First-principles data

gaseous PbBr2⁺, doublet, cation of: lead dibromide / ωB97X-D3(BJ) / harmonic vibrational frequency of mode 1 of 3 (ascending order): 142 1/cm / harmonic vibrational frequency of mode 2 of 3 (ascending order): 159 1/cm / harmonic vibrational frequency of mode 3 of 3 (ascending order): 238 1/cm
(101) surface of α-cristobalite SiO2 with 4.9 NH2 groups per nm², band of the symmetric N-H stretch of weakly hydrogen-bonded NH2 bonded to Si (the lower in wavenumber of 2 such; one mode per cell) at the reacting site before the step N-H* + Hf(NEtMe)4 → N-Hf(NEtMe)3* + HNEtMe, 1.6 nm² per periodic cell / r2SCAN+rVV10 (remark: such values missed their lab check in r2SCAN+rVV10; one of several forms of this termination) / wave number (harmonic): 3422 1/cm / harmonic frequency of the deuterated isotopologue (D replacing H): 2484 1/cm
hydroxylated α-Al2O3(0001) surface with 15.3 bridging OH groups per nm², band of the Si-O stretch of O bonded to two Al and Si (mixed with the skeletal bend at Si bonded to three C and O; one mode per cell) at the reacting site after the step O-H* + SiMe3Cl → O-SiMe3* + HCl, 1.4 nm² per periodic cell / HSE06-D3(BJ) (remark: such values missed their lab check in r2SCAN+rVV10; the product may have lower forms) / wave number (harmonic): 930 1/cm
GaN(0001) with three OH and one H2O per four surface Ga atoms (one adsorbate on each), band of the torsion of OH2 bonded to Ga (the 2nd highest in wavenumber of 3 such; one mode per cell), 1.0 nm² per periodic cell / r2SCAN+rVV10 (remark: the slab has an unscreened polarization field) / wave number (harmonic): 799 1/cm / harmonic frequency of the deuterated isotopologue (D replacing H): 597 1/cm
gaseous AsHBr⁺, singlet, cation of: bromohydridoarsenic / ωB97X-D3(BJ) / harmonic vibrational frequency of mode 1 of 3 (ascending order): 393 1/cm / harmonic vibrational frequency of mode 2 of 3 (ascending order): 810 1/cm / harmonic vibrational frequency of mode 3 of 3 (ascending order): 2253 1/cm
hydroxylated monoclinic HfO2(-111), with 2.3 terminal OH and 2.3 bridging OH per nm², band of the O-H stretch of weakly hydrogen-bonded OH bonded to Hf (the higher in wavenumber of 2 such; one mode per cell) at the reacting site after the step O-H* + HfI4 → O-HfI3* + HI, 1.3 nm² cell / r2SCAN+rVV10 (remark: such values missed their lab check in r2SCAN+rVV10; the product may have lower forms) / wave number (harmonic): 3756 1/cm / harmonic frequency of the deuterated isotopologue (D replacing H): 2734 1/cm
β-Si3N4 (space group P63/m), Hf on Si's site next to Si on N's site, charge +4, Cs symmetry, local vibrational mode: the 3rd highest of 4 found about its light atoms, mostly of atoms other than the defect's Si, in a phonon gap / RPBE at r2SCAN's lattice (remark: its lab check passed, but had no case like this; further local modes may be missing; may lie within the host's longitudinal optical band) / wave number within the harmonic approximation: 767 1/cm
gaseous FeOBr, name: bromooxoiron / ωB97X-D3(BJ) / harmonic vibrational frequency of mode 1 of 4 (ascending order): 67 1/cm / harmonic vibrational frequency of mode 2 of 4 (ascending order): 68 1/cm / harmonic vibrational frequency of mode 3 of 4 (ascending order): 307 1/cm / harmonic vibrational frequency of mode 4 of 4 (ascending order): 921 1/cm
clean Si(111)-2×2 with adatoms, band of the symmetric Sn-H stretch of SnH3 bonded to Si (one mode per cell) at the reacting site after the step SnH4(g) → SnH3* + H* (at an adatom and the nearest rest atom (bare Si and bare Si)), 1.5 nm² cell / rev-vdW-DF2 (remark: the product may have lower forms) / wave number (harmonic): 1813 1/cm
InGaZnO4 (indium gallium zinc oxide) (space group No. 10), N substitutional on O next to a N substitutional on O (N_O–N_O), Ga and Zn ordered in rows, charge +2, C1 symmetry, local vibrational mode: the only one, mainly a stretch of N-N / PBEsol at r2SCAN's lattice (remark: its lab check passed, but had no case like this; the ground state's spin is unsure) / wave number within the harmonic approximation: 1341 1/cm
4H-SiC (space group P63mc), interstitial H next to interstitial O, 4H polytype, charge -1, Cs symmetry, local vibrational mode: the 3rd highest of 4 / RPBE at r2SCAN's lattice (remark: the structure may be metastable in r2SCAN) / wave number within the harmonic approximation: 1305 1/cm
Ge(100)-2×1 saturated with one OH and one H per dimer (OH groups aligned on one side of the row), band of the torsion of OH bonded to Ge (the lower in wavenumber of 2 such; one mode per cell) at the reacting site after the step O-H* + SiMe3(NMe2) → O-SiMe3* + HNMe2, 1.3 nm² per periodic cell / r2SCAN+rVV10 (remark: the product may have lower forms) / wave number (harmonic): 396 1/cm / harmonic frequency of the deuterated isotopologue (D replacing H): 292 1/cm
monoclinic ZrO2, C interstitial defect (C_i), charge +4, C1 symmetry, local vibrational mode: the 2nd highest of 4 / r2SCAN (remark: its lab check passed, but had no case like this; the structure may be metastable in r2SCAN) / wave number within the harmonic approximation: 1425 1/cm / harmonic vibrational wavenumber after ¹²C → ¹³C isotopic substitution of the defect's C: 1386 1/cm / harmonic vibrational frequency with ¹⁸O substituted for ¹⁶O at an O site 1.29 Å from the defect C atom: 1413 1/cm
diamond (C), C self-interstitial next to the C self-interstitial (C_i–C_i), charge +1, C2h symmetry, local vibrational mode: the highest of 5 found about its light atoms, shared by the defect's C and C / HSE06 at r2SCAN's lattice (remark: the defect has a further local mode, which wasn't calculated) / wave number within the harmonic approximation: 1988 1/cm
AlN (aluminum nitride), H interstitial defect next to a H interstitial defect (H_i–H_i), charge 0, C3v symmetry, local vibrational mode: the 3rd highest of 3, mainly a rattling of the whole H2 molecule / r2SCAN / wave number within the harmonic approximation: 975 1/cm
hydrogen-terminated Si0.5Ge0.5(100) (2×1 reconstruction, one hydrogen atom at each end of every dimer), band of the antisymmetric Hf-N stretch of N bonded to two C and Hf (mixed with the rock of CH3 bonded to N; 2 modes per cell) at the reacting site after the step Si-H* + Hf(NMe2)4 → Si-Hf(NMe2)3* + HNMe2, 1.2 nm² per periodic cell / rev-vdW-DF2 (remark: one random arrangement of the alloy; the product may have lower forms) / harmonic freq. (intensity-weighted avg.): 530 1/cm
bare (0001)-oriented Ru, band of the antisymmetric Si-C stretch of CH3 bonded to Ru and Si (one mode per cell) at the reacting site before the step Cl* + SiMe3* → SiMe3Cl (earlier: SiMe3Cl dissociates at its bond to Cl), 1.0 nm² per periodic cell / rev-vdW-DF2 (remark: such values missed their lab check in r2SCAN+rVV10) / wave number (harmonic): 607 1/cm
beta-Ga2O3 (space group No. 12), H interstitial defect next to a Hf substitutional on Ga (H_i–Hf_Ga), charge 0, at a 6-fold site of Ga, Cs symmetry, local vibrational mode: the highest of 3 / r2SCAN / wave number within the harmonic approximation: 1538 1/cm / harmonic wavenumber for a supercell of 80 lattice sites with single-k-point sampling: 1546 1/cm / harmonic LVM frequency ω after D-for-H substitution at the defect: 1117 1/cm
clean Si0.75Ge0.25(001)-2×1, band of the bend of SiH bonded to two Cl and Si (the lower in wavenumber of 2 such; one mode per cell) at the reacting site after the step SiH2Cl2(g) → SiHCl2* + H* (at the two atoms of one dimer (bare Si and bare Si)), 2.4 nm² cell / PBEsol (remark: the product may have lower forms) / wave number (harmonic): 703 1/cm
ordered Hf0.5Zr0.5O2 (space group No. 7), N substitutional on O (N_O), polar orthorhombic phase, Hf and Zr in alternate (001) planes, charge +3, at a 3-fold site of O, C1 symmetry, local vibrational mode: the highest of 2, mainly a stretch of O-N / RPBE at r2SCAN's lattice (remark: its lab check passed, but had no case like this; the structure may be metastable in r2SCAN) / wave number within the harmonic approximation: 912 1/cm
gaseous HfClBr⁻, doublet, anion of: bromochlorohafnium / ωB97X-D3(BJ) / harmonic vibrational frequency of mode 1 of 4 (ascending order): 39 1/cm / harmonic vibrational frequency of mode 2 of 4 (ascending order): 40 1/cm / harmonic vibrational frequency of mode 3 of 4 (ascending order): 212 1/cm / harmonic vibrational frequency of mode 4 of 4 (ascending order): 319 1/cm
hydroxylated (10-10) facet of hexagonal wurtzite ZnO holding 3.0 H2O molecules per nm² alongside 3.0 terminal and 3.0 bridging OH groups per nm², band of the rock of OH2 bonded to Zn (mixed with the wag of OH2 bonded to Zn; bend of OH bonded to three Zn; 4 modes per cell), 1.3 nm² per periodic cell / PBEsol (remark: such values missed their lab check in r2SCAN+rVV10) / harmonic freq. (intensity-weighted avg.): 1071 1/cm
bixbyite In2O3 (space group No. 206), H interstitial defect next to a Zn substitutional on In (H_i–Zn_In), charge 0, C1 symmetry, local vibrational mode: the 2nd highest of 3, a bend or wag of H across its bond to O / HSE06 at r2SCAN's lattice / wave number within the harmonic approximation: 1144 1/cm